## orthorhombic B₂CoW₂ in Immm
MACE-MPA-0 (machine-learned potential) results
ΔEf: -0.48 eV per atom